{"compound": "Pa2AcLaO8", "space_group": "No. 119", "method": "r²SCAN shifted to the HSE06 gap", "ordinary refractive index at 589 nm": 2.21, "refractive index n in the crystallographic c direction at λ = 589 nm": 2.23}
{"compound": "SbNS2Cl6", "space_group": "No. 71", "method": "r²SCAN+rVV10 shifted to the HSE06 gap", "refractive index na at 589 nm": 1.96, "b-axis refractive index at 589 nm": 2.87, "refractive index n in the crystallographic c direction at λ = 589 nm": 1.89}
{"compound": "TaCa2Tl3S6", "space_group": "No. 12", "method": "r²SCAN+rVV10 shifted to the HSE06 gap", "b-axis refractive index at 589 nm": 3.19, "refractive index at 589 nm for light polarized at 7° to a": 3.35, "n(589 nm) nearly ⊥ ab": 4.39}
{"compound": "LaBi3Te6", "space_group": "P21/m", "method": "r²SCAN+rVV10 shifted to the HSE06 gap", "b-axis refractive index at 589 nm": 5.49, "refractive index at 589 nm at 34° to the c axis": 5.38, "refractive index at 589 nm for light polarized at 14° to a": 5.94}